compound & symmetry & case & observed & functional & result \\
\hline
rutile GeO$_{2}$ & - & -1% uniaxial strain along [001] & unstrained GeO2 (rutile, P42/mnm): a = 4.394, c = 2.852 Å; unstrained GeO2 (tetragonal, P42/mnm): density 6.24 g/cm³ & DFT (PBEsol) & lattice parameter a 4.440 Å; cell parameter along the c axis 2.855 Å; theoretical density 6.175 g cm⁻³; mean distance to the closest neighbouring atom 1.875 Å; shortest Ge nearest-neighbour distance 1.875 Å; maximum distance from Ge to its first-shell neighbors 1.924 Å \\
CaMgHfGe$_{2}$ & Cmmm, no. 65 & -2% biaxial strain in the (001) plane & - & DFT (PBEsol) & lattice parameter a 9.590 Å; unit cell dimension b 10.08 Å; cell parameter along the c axis 4.092 Å; theoretical density 6.516 g cm⁻³; mean distance to the closest neighbouring atom 2.679 Å; shortest Ca nearest-neighbour distance 2.895 Å \\
Ti$_{2}$Ag & I4/mmm, no. 139 & +3% uniaxial strain along [110] & unstrained Ti2Ag (MoSi2 type (C11b), I4/mmm): a = 2.96, c = 11.85 Å (converted to the accepted unit cell) & DFT-LDA & lattice parameter a 2.889 Å; cell parameter along the c axis 11.60 Å; theoretical density 6.991 g cm⁻³; mean distance to the closest neighbouring atom 2.751 Å; shortest Ti nearest-neighbour distance 2.714 Å; average lateral strain -1.134 % \\
ZnAl$_{2}$CSi & P3m1, no. 156 & at 3 GPa & - & r2SCAN meta-GGA & lattice parameter a 3.724 Å; cell parameter along the c axis 6.578 Å; theoretical density 3.351 g cm⁻³; mean distance to the closest neighbouring atom 2.085 Å; mean Zn-site bond distance (CN = 3) 2.210 Å \\
ScNbS$_{4}$ & P2/m, no. 10 & - & - & PBE+D3(BJ) & lattice parameter a 5.552 Å; unit cell dimension b 3.487 Å; cell parameter along the c axis 6.139 Å; theoretical density 3.718 g cm⁻³; mean distance to the closest neighbouring atom 2.459 Å; β angle of the conventional unit cell 90.08 deg \\
Rh$_{2}$NiCu$_{2}$Al$_{5}$ & C2/m, no. 12 & +1.6% uniaxial strain along [010] & - & DFT (PBEsol) & lattice parameter a 11.53 Å; unit cell dimension b 4.072 Å; cell parameter along the c axis 6.957 Å; theoretical density 6.323 g cm⁻³; mean distance to the closest neighbouring atom 2.461 Å; shortest Rh nearest-neighbour distance 2.531 Å \\
In2Ga2Sb3P & R3m & +1% biaxial strain in the (0001) plane & - & DFT (PBE) & lattice parameter a 4.474 Å; cell parameter along the c axis 43.41 Å; theoretical density 5.066 g cm⁻³; mean distance to the closest neighbouring atom 2.673 Å; shortest P nearest-neighbour distance 2.577 Å; maximum distance from P to its first-shell neighbors 2.654 Å \\
ScGaAlN$_{3}$ & P3m1, no. 156 & - & - & DFT (PBE) & lattice parameter a 3.284 Å; cell parameter along the c axis 15.85 Å; theoretical density 4.122 g cm⁻³; mean distance to the closest neighbouring atom 1.961 Å \\
AlMoC2 & R-3m & at 9 GPa & - & DFT (PBE) & lattice parameter a 2.959 Å; cell parameter along the c axis 15.27 Å; theoretical density 6.323 g cm⁻³; mean distance to the closest neighbouring atom 2.120 Å; mean Al-site bond distance (CN = 6) 2.110 Å \\
AgCrS$_{2}$ & C2/m, no. 12 & -2.4% biaxial strain in the (001) plane & - & DFT (PBEsol) & lattice parameter a 14.42 Å; unit cell dimension b 3.351 Å; cell parameter along the c axis 5.831 Å; theoretical density 5.287 g cm⁻³; mean distance to the closest neighbouring atom 2.321 Å; shortest S nearest-neighbour distance 2.318 Å \\
ordered PbZr$_{0.5}$Ti$_{0.5}$O$_{3}$ & P4mm, no. 99 & - & - & DFT (PBEsol) & lattice parameter a 5.634 Å; cell parameter along the c axis 4.263 Å; theoretical density 7.968 g cm⁻³; mean distance to the closest neighbouring atom 2.038 Å \\
Y$_{3}$Ir$_{2}$Ga$_{2}$Sb$_{2}$ & C2/m, no. 12 & +1.5% uniaxial strain along [001] & - & DFT (PBEsol) & lattice parameter a 10.62 Å; unit cell dimension b 4.450 Å; cell parameter along the c axis 9.044 Å; theoretical density 9.312 g cm⁻³; mean distance to the closest neighbouring atom 2.690 Å; shortest Ga nearest-neighbour distance 2.524 Å \\